First-principles data

When the reaction O-H* + AlH3(NMe3) → O-AlH2(NMe3)* + H2 (AlH3(NMe3) = trihydrido(trimethylamine)aluminium) at a full inhibitor layer of (dimethylamino)trimethylsilane (bound by SiMe3(NMe2) + H* → SiC3H9* + C2H7N; 2.8 per nm²), less one molecule per cell, on a-SiO<sub>2</sub> with an OH site density of 4.1 sites/nm² (1.45 nm² surface unit cell, gas-phase pressure of 10 Pa) is calculated with transition-state theory on rev-vdW-DF2//r2SCAN+rVV10 (remark: not checked against measurements; one patch of a glass that a learned potential made; the slab has a lower form; with estimated vibrations), the log10 of the rate constant of the reaction from the adsorbed state in s⁻¹ (250 °C) is 3.8.

We ran transition-state theory on HSE06-D3(BJ)//r2SCAN+rVV10 on the reaction O-[C4H12NSi]* + MoCl5 → O-MoCl4* + [C4H12NSi]Cl at a full inhibitor layer of bis(dimethylamino)dimethylsilane (bound by SiMe2(NMe2)2 + H* → SiC4H12N* + C2H7N; 1.8 per nm²) on a-Al<sub>2</sub>O<sub>3</sub> with an OH site density of 7.2 sites/nm² (1.11 nm² surface unit cell, gas-phase pressure of 10 Pa) (remark: not checked against measurements; an unconfirmed saddle; one patch of a glass that a learned potential made; other bonds change too; the slab has a lower form; with estimated vibrations) and found that its log10 of the rate constant of the reaction from the adsorbed state in s⁻¹ (400 °C) is 5.3.

When the reaction Ru(dmbd)(CO)3 → Ru(dmbd)(CO)2* + CO* (Ru(dmbd)(CO)3 = tricarbonyl(2,3-dimethylbutadiene)ruthenium) on bare TiC(100) slab (1.21 nm² surface unit cell) is calculated with r2SCAN+rVV10, the Ru-C distance at the transition state (a bond that the reaction breaks) is 2.56 Å, the lower bound on the transition state's imaginary frequency is 50 cm-1 and the zero-point correction to the transition-state energy (relative to the separated reactants) is 0.01 eV.

When the reaction Ru(tmm)(CO)3 → C7H5O3Ru* + H* (by C-H scission; Ru(tmm)(CO)3 = tricarbonyl(trimethylenemethane)ruthenium) at a full inhibitor layer of pinacolborane (bound by HBpin → BC6H12O2* + ½ H2; 2.5 per nm²) on bare Ru(0001) (1.57 nm² cell) is calculated with r2SCAN+rVV10 (remark: not checked against measurements; the inhibitors move aside, over an unknown barrier), the reaction energy (from the separated reactants to the adsorbed products) is 0.19 eV.

We ran optB88-vdW//r2SCAN+rVV10 on the reaction HfCl4 → HfCl3* + Cl* at a full inhibitor layer of phenol (bound by phenol → C6H5O* + ½ H2; 2.7 per nm²), less one molecule per cell, on clean W(110) surface (1.48 nm² surface unit cell) (remark: not checked against measurements) and found that its transition-state energy (relative to the separated reactants) is -1.51 eV, its activation barrier (from the adsorbed state) is 0.76 eV, its shift of the transition-state energy by the inhibitor (inhibited less uninhibited surface, each at its best site) is 0.93 eV and its reaction energy (from the separated reactants to the adsorbed products) is -1.70 eV.

When the reaction Co(C5H5)(CO)* + H2 → Co(C5H5)(CO)(H2) (which leaves the surface, with the co-reactant's H-H bond parted) on amorphous Si3N4 with 4.3 NH2 and 4.3 NH per nm², carrying the product of CoCp(CO)2 → Co(C5H5)(CO)* + CO (1.16 nm² surface unit cell) is calculated with r2SCAN+rVV10 (remark: a structure isn't fully relaxed; its electronic state is in doubt; one patch of a glass that a learned potential made; the precursor's own reaction is doubtful; the slab has a lower form), the Co-H distance at the transition state (a bond that the reaction forms) is 2.22 Å, the Co-N distance at the transition state (a bond that the reaction breaks) is 2.62 Å, the lower bound on the transition state's imaginary frequency is 483 cm-1 and the zero-point correction to the transition-state energy (relative to the separated reactants) is 0.05 eV.

We ran transition-state theory on r2SCAN+rVV10 on tetrakis(dimethylamido)hafnium adsorbed on a full inhibitor layer of aniline (bound by aniline → C6H6N* + ½ H2; 3.9 per nm²), less one molecule per cell, on Mo(110) with a (2×1) overlayer of 0.5 ML O in threefold hollow sites (1.82 nm² surface unit cell, gas-phase pressure of 10 Pa) (remark: not checked against measurements; with estimated vibrations) and found that its log10 of the equilibrium fractional coverage by the intact molecule, ignoring reactions (250 °C) is -7.2.

We ran r2SCAN+rVV10 on the reaction [C5H5N]* + Ru(tmm)(CO)3 → [C5H5N]Ru(tmm)(CO)2* + CO (Ru(tmm)(CO)3 = tricarbonyl(trimethylenemethane)ruthenium) at a full inhibitor layer of pyridine (bound by pyridine → C5H4N* + H*; 2.0 per nm²), less one molecule per cell, on a-MoO<sub>3</sub> with 4.1 OH/nm² (Mo native oxide model) (1.46 nm² surface unit cell) (remark: not checked against measurements; one patch of a glass that a learned potential made) and found that its reaction energy (from the separated reactants to the adsorbed products) is 1.26 eV.

When the initial uptake of (cyclopentadienyl)tris(dimethylamido)hafnium with no inhibitor on bare Cu(111) versus hydroxylated wurtzite ZnO(0001), with 5.6 bridging OH per nm² (precursor at 10 Pa) is calculated with transition-state theory on optB88-vdW//r2SCAN+rVV10 (no better than guessing on published processes) (remark: r2SCAN+rVV10 missed its lab check on sticking probabilities; first steps on ideal surfaces, not a film's selectivity; this approach missed its lab check on selectivity; uptake on Cu(111) may be too high), the log10 of the uptake rate on Cu(111) over that on ZnO (150 °C) is -0.1, the log10 of the uptake rate on Cu(111) over that on ZnO (250 °C) is -0.8 and the log10 of the uptake rate on Cu(111) over that on ZnO (350 °C) is -1.6.

We ran transition-state theory on rev-vdW-DF2//r2SCAN+rVV10 on the reaction Ru(EtCp)(NC4H4) → C11H12NRu* + H* (by C-H scission, on the surface's metal atoms; Ru(EtCp)(NC4H4) = (ethylcyclopentadienyl)(pyrrolyl)ruthenium) at a full inhibitor layer of bis(dimethylamino)dimethylsilane (bound by SiMe2(NMe2)2 → SiC4H12N* + C2H6N*; 1.1 per nm²), less one molecule per cell, on bare TiN(100) slab (1.78 nm² surface unit cell, gas-phase pressure of 10 Pa) (remark: not checked against measurements; its electronic state is in doubt; with estimated vibrations) and found that its log10 of the reverse rate constant in s⁻¹ (250 °C) is -2.2.

When the reaction WCl4* + H2 → WHCl3* + HCl on amorphous HfO2 with 6.7 OH per nm², carrying the product of WCl5 → WCl4* + Cl* (1.19 nm² cell, gas at 10 Pa) is calculated with transition-state theory on optB88-vdW//r2SCAN+rVV10 (remark: not checked against measurements; one patch of a glass that a learned potential made), the log10 of the net rate per site in s⁻¹, ignoring competing reactions (150 °C) is -12.1, the log10 of the net rate per site in s⁻¹, ignoring competing reactions (250 °C) is -9.2, the log10 of the net rate per site in s⁻¹, ignoring competing reactions (350 °C) is -7.3 and the log10 of the net rate per site in s⁻¹, ignoring competing reactions (450 °C) is -5.9.

We ran transition-state theory on rev-vdW-DF2//r2SCAN+rVV10 on the reaction O-H* + Ru(dmbd)(CO)3 → O-Ru(CO)3(dmbd·H)* (Ru(dmbd)(CO)3 = tricarbonyl(2,3-dimethylbutadiene)ruthenium) on rutile SnO<sub>2</sub>(110), hydroxylated (terminal OH: 4.7 nm⁻², bridging OH: 4.7 nm⁻²) (1.29 nm² surface unit cell, gas-phase pressure of 10 Pa) (remark: this method missed its lab check on sticking probabilities; other bonds change too; sensitive to the slab's thickness; the product can fall back, so it assumes a further step that takes 1 s; the saddle may be that of another motion; with estimated vibrations) and found that its log10 of the net rate per site in s⁻¹, ignoring competing reactions (150 °C) is -13.4, its log10 of the net rate per site in s⁻¹, ignoring competing reactions (250 °C) is -13.7, its log10 of the net rate per site in s⁻¹, ignoring competing reactions (350 °C) is -13.9 and its log10 of the net rate per site in s⁻¹, ignoring competing reactions (450 °C) is -14.0.